Crystal	Space group	System	Functional	Result
Sc3Mg4In	Immm	-	r²SCAN	net magnetic moment 0.00 μB per atom
Rb₂CdP₂O₆	R-3m, no. 166	-	r²SCAN	nearest neighbours (P–O) 1.53 Å; nearest neighbours (Cd–O) 2.30 Å; nearest neighbours (Rb–O) 2.96 Å
LaYGa₂Al₂	P-3m1, no. 164	-	r²SCAN	states at the Fermi level 0.45 per eV per atom
La₆YIn	P4/mmm, no. 123	-	r²SCAN	log moment slope with log volume 2.92; hydrostatic bulk modulus 29.7 GPa
Y₆PtTe₃S₂	C2/m, no. 12	-	r2SCAN+rVV10	interband ε2 (0.5 eV) 42; interband ε2 (0.75 eV) 29; interband ε2 (1 eV) 21; interband ε2 (1.25 eV) 13; interband ε2 (1.5 eV) 9.1; interband ε2 (2 eV) 6.6
SrMnIrSi2	I-4m2	-	r²SCAN	states at the Fermi level per eV per atom of its element (Sr 4d) 0.27; states at the Fermi level per eV per atom of its element (Mn 3d) 0.51; states at the Fermi level per eV per atom of its element (Ir 5d) 0.41; states at the Fermi level per eV per atom of its element (Si 3p) 0.20
CaGaO₂Br	C2/m, no. 12	-	r²SCAN	nearest neighbours (Ga–O) 1.87 Å; nearest neighbours (Ca–O) 2.29 Å; nearest neighbours (Ca–Br) 2.99 Å
CoNi₂Al₃	P4/mmm, no. 123	-	r²SCAN	reflectance (450 nm) 42 %; reflectance (550 nm) 37 %; reflectance (633 nm) 40 %; reflectance (650 nm) 42 %
YbPdAuSi₂	I-4m2, no. 119	-	r²SCAN	nearest neighbours (Si–Si) 2.30 Å; nearest neighbours (Au–Si) 2.50 Å; nearest neighbours (Pd–Si) 2.50 Å; nearest neighbours (Yb–Si) 3.19 Å
CaLaAg₄	F-43m, no. 216	-	r²SCAN	states at the Fermi level 0.59 per eV per atom
SrYCu2	Amm2	-	r²SCAN	resistivity times mean free path along worst axis 19.3 ×10⁻¹⁶ Ω m²
Sr₃Ti₂VO₈	P-3m1, no. 164	-	HSE	calculated band gap 2.32 eV
KZrF5	P-1	-	r²SCAN	distance to the next valence band 0.00 eV
Ta₃GaN	Cmcm, no. 63	-	r²SCAN	resistivity times mean free path along worst axis 32.9 ×10⁻¹⁶ Ω m²
CuAsO₄	C2/m, no. 12	-	r2SCAN+rVV10	elastic constant (C44) 133 GPa; elastic constant (C55) 4.6 GPa; elastic constant (C66) 12.5 GPa; elastic constant (C15) -0.1 GPa; elastic constant (C25) 1.1 GPa; elastic constant (C35) 8.3 GPa
ZnIn₂TeSe₃	P1, no. 1	-	r2SCAN+rVV10	shear modulus 18.9 GPa; Young's modulus 48.4 GPa; Poisson ratio 0.28; density 5.49 g/cm³; hydrostatic bulk modulus 36.0 GPa; universal anisotropy index 1.3
Y₂Cu₄AuGa₃	P-4m2, no. 115	-	r²SCAN	wavelength (dip in reflectance) 410 nm; reflectance (dip in reflectance) 35 %
LaAuSn	P6₃/mmc, no. 194	-	r²SCAN	mean Bader charge (La) 1.62 e; mean Bader charge (Au) -1.15 e; mean Bader charge (Sn) -0.47 e
manganous phosphate (Mn₃(PO₄)₂)	P2₁/c, no. 14	-	r2SCAN+U shifted to the HSE06 gap	onset of direct absorption at 1 per μm 5.53 eV; calculated onset above band gap 0.86 eV; onset of direct absorption at 10 per μm 6.73 eV; direct absorption at 589 nm 0.00 per μm; efficiency of an ideal solar cell 0.5 μm thick by direct absorption 0.0 %
C₁₂H₁₀Cl₂N₂Zn	P-1, no. 2	-	r2SCAN+rVV10	formation energy -0.16 eV per atom
Sc₂Rh₄Ir₂B	I4/mmm, no. 139	-	r²SCAN	electrons per atom (filled shells, Sc 3d) 1.8; band centre from the Fermi level (filled shells, Sc 3d) -2.42 eV; electrons per atom (filled shells, Rh 4d) 8.2; band centre from the Fermi level (filled shells, Rh 4d) -2.73 eV; electrons per atom (filled shells, Ir 5d) 7.9; band centre from the Fermi level (filled shells, Ir 5d) -2.90 eV
Pd6Au5In	Cmmm	-	r²SCAN	states at the Fermi level per eV per atom of its element (Pd 4d) 0.24; states at the Fermi level per eV per atom of its element (Au 5d) 0.12; states at the Fermi level per eV per atom of its element (In 5s) 0.10; states at the Fermi level per eV per atom of its element (In 5p) 0.23
orthorhombic PdSn	-	Mössbauer signal from 119Sn nuclei	r²SCAN	isomer shift against CaSnO3 or SnO2 (Sn) 1.96 mm/s; quadrupole splitting (Sn) -0.70 mm/s; field gradient Vzz (Sn) 7.68 ×10²¹ V/m²; field gradient's asymmetry (Sn) 0.79
HfZr₂NiAu₂Al₃	Amm2, no. 38	-	r²SCAN	plasma frequency 2.39 eV; rms Fermi velocity 3.36 ×10⁵ m/s; resistivity times mean free path 30.3 ×10⁻¹⁶ Ω m²; lowest plasma frequency 1.56 eV; highest plasma frequency 3.38 eV; resistivity times mean free path along best axis 16.1 ×10⁻¹⁶ Ω m²